Calculated properties

DFT (PBEsol) gives SrTeSO6 (R3) (remark: doubtful: it includes the strain energy of another functional's geometry) a formation energy referenced to the R3 phases of SrS2O6 and SrTe2O6 of 226.4 meV atom⁻¹.